{"formula": "gas-phase dissociative ionization e⁻ + Bi(NMe2) → Bi⁺ + NMe2 + 2 e⁻", "xc": "B2GP-PLYP-D3(BJ)//ωB97X-D3(BJ)", "remark": "not checked against measurements; a ground state's spin is unsure; an atom's spin-orbit lowering may be too small", "thermochemical onset at 0 K [eV]": 8.84}
{"formula": "aqueous-phase oxidation of the silicon–hydrogen bond in Si(OH)2F-H by peroxyacetic acid", "case": "3 extra explicit H2O, [etchant] = 1 M, multistep oxidation, not the lowest path found", "xc": "ωB97M-V/C-PCM//B3LYP-D4", "remark": "this method missed its lab check; probably too high, as this functional overestimates saddles with a long O-O bond", "activation free energy at 25 °C (largest rise from the reactants or any earlier minimum) [kJ mol⁻¹]": 107.9}
{"formula": "inward diffusion of H at the Si-terminated tetragonal WSi2(112) surface", "case": "1.2 H atoms/nm², from its most stable site up to 2.15 Å deep to that 2.15 to 4.3 Å deep, no tunneling", "xc": "RPBE + harmonic transition-state theory on rescaled rev-vdW-DF2 geometries and vibrations", "remark": "not checked against measurements", "common logarithm of the first-order rate constant (s⁻¹) at 200 °C": 9.1, "common logarithm of the first-order rate constant (s⁻¹) at 300 °C": 9.8, "common logarithm of the first-order rate constant (s⁻¹) at 400 °C": 10.3}
{"formula": "a-InGaZnO4 (cooling rate 270 K/ps)", "case": "O atom (neighbours Zn at 2.00 Å (which has 4 O), Zn at 2.00 Å (4 O), In at 2.11 Å (4 O), In at 2.16 Å (5 O); 2.52 Å from the defect) at an O vacancy holding one H (charge +1; as H on metal; the missing O was bonded to 1 In, 1 Ga and 1 Zn; nearest metals Ga at 2.0 Å, In at 2.1 Å, Zn at 2.7 Å, In at 3.1 Å and Ga at 3.4 Å)", "xc": "LAK on r²SCAN geometries", "remark": "such values missed their lab check; a learned potential made the glass; the sign means little, as η is near 1", "¹⁷O quadrupole coupling constant (C_Q) [MHz]": 1.25, "quadrupolar asymmetry": 0.98}
{"formula": "the reaction SiHN(CH3)2* → SiN(CH3)2* + H* on Mo(111)", "xc": "harmonic transition-state theory on optB88-vdW//rev-vdW-DF2", "remark": "the same calculation in rev-vdW-DF2 missed its lab check on barriers", "log10 k_fwd (s⁻¹) at 200 °C": 11.5, "log10 k_fwd (s⁻¹) at 300 °C": 11.8, "log10 k_fwd (s⁻¹) at 400 °C": 12.0, "log10 of the reverse rate coefficient in s⁻¹ per surface site at 300 °C, for unit coverages of the reacting species": 8.8}
{"formula": "ordered Hf0.5Zr0.5O2", "sg": "Cmmm", "case": "substitutional bismuth impurity at the hafnium site", "xc": "r²SCAN with HSE06 band edges", "remark": "such peaks were too low in GaN; this method missed its lab check on levels", "PL peak position for radiative electron capture by the +1 charge state [eV]": 2.14}
{"formula": "clean (110) surface of RuAl", "case": "surface Al atom (bonded to 6 Ru and 2 Al, and to O of the adsorbate; level with the adsorbate-free surface's top heavy atom) beside reacted MoO2Cl2 (split into Cl2MoO (on Al and Ru) and O (on Al and Ru)), θ = 1.00 nm⁻²", "xc": "PBEsol ΔSCF on r²SCAN+rVV10 geometries", "remark": "its lab check passed, but had no case like this; other products may be lower", "XPS chemical shift of Al 2p3/2 from the substrate component [eV]": 0.43}
{"formula": "In-Ga-Zn oxide (amorphous, 4:2:3 metal atomic ratio)", "case": "In atom (bonded to 5 O at 2.09 to 2.56 Å), defect-free quenched configuration #2", "xc": "r²SCAN with semicore states", "remark": "such values missed their lab check, which had only other elements; a learned potential made the glass; the sign means little, as η is near 1", "indium-115 quadrupolar coupling C_Q [MHz]": 188}